Within HSE06, a Si vacancy near the interface of SiO2 on Si0.75Ge0.25(110) strained to Si (8.7 Å into the Si0.75Ge0.25 from interface 1, at a site bonded to 4 Si) (remark: one site in one model; the defect moves or rebonds away from this site; a nearby site is lower; a lower state of another sort isn't counted; its rebonding leaves an atom further out short of a bond; not converged with the cell's size; this method missed its lab check) is found to have a defect transition level (-2/-3) above EV of Si0.75Ge0.25 of 0.90 eV, a trap depth below the Si0.75Ge0.25 conduction band edge, -2/-3 transition of 0.00 eV, an ε(-2/-3) − E_VBM, a-SiO2 of 4.73 eV and an Ec − E(-2/-3), amorphous SiO2 of 2.74 eV.